HSE06 gives the complex formed by magnesium on the gallium site and aluminum on the gallium site in alpha-gallium nitride (charge 0, spin 1/2, about C1 symmetry, nucleus: Ga with 4 N at 1.91 to 1.96 Å, 1.91 Å from the atom with the most spin, the lower in isotropic coupling's size of 2 such) (remark: may not be the lowest state of this charge; not fully relaxed; the cell is far too small for this state) a ⁶⁹Ga nuclear quadrupole coupling eQV_zz/h of -12.3 MHz, a quadrupole asymmetry parameter of 0.26, a N↑ − N↓ in the atom's Voronoi cell of -0.002 electrons, a local s-channel spin population (PAW-sphere projection) of -0.002 electrons, a p-projected spin magnetization within the atom's PAW sphere of -0.001 electrons and a d-orbital spin population in the atom's PAW sphere of 0.003 electrons.